Calculated properties

[PW91] Mo1 O6 W1 (P21, No. 4), -1.5% [010] uniaxial strain (remark: doubtful): electron effective mass m* = 0.52 mₑ
[LDA] Ge1 O4 Si1 (Pc, No. 7), under biaxial strain of -1.5% in the (001) plane: electron effective mass m* = 0.52 mₑ
[PBEsol] Ta2O5 (tantalum(V) oxide) (Pmmn, No. 59), +0.75% [010] uniaxial strain: electron effective mass m* = 0.41 mₑ
[GFN1-xTB (tight binding)] HfGeSi4N8 (Pm), -1.2% biaxial strain in the (001) plane (remark: doubtful): electron effective mass m* = 3.24 mₑ
[r2SCAN] Ge3 S4 Sn1 (Pm, No. 6), using the SnGe3Se4 cell parameters: electron effective mass m* = 0.35 mₑ
[LDA] Al2 Ga3 N6 Sc1 (P3m1, No. 156) (remark: doubtful): electron effective mass m* = 0.99 mₑ
[PBEsol] Ag2 Nb1 O6 Ta1 (R-3, No. 148): electron effective mass m* = 0.45 mₑ
[AM05] Al1 Ga1 In3 P5 (Imm2, No. 44), +3.6% shear deformation between [100] and [010]: electron effective mass m* = 0.11 mₑ
[LDA] Cl6 Pb1 Zn1, 2D slab: electron effective mass m* = 1.30 mₑ
[PBE] Zn2SnO4 (zinc orthostannate) (Pbam, No. 55), biaxially strained by +1% in the (001) plane, cell otherwise fixed: electron effective mass m* = 0.15 mₑ; vs measured: unstrained Zn2SnO4 (Fd-3m): electron mass = 0.23 m_e
[mBJ] AlB2N3 (Imm2), +1.5% shear strain between [010] and [001]: electron effective mass m* = 0.43 mₑ
[PBEsol+D3(BJ)] In1 Sb1 Se3 (R3m, No. 160) (remark: doubtful: the gap is so narrow that the bands may be inverted): electron effective mass m* = 0.21 mₑ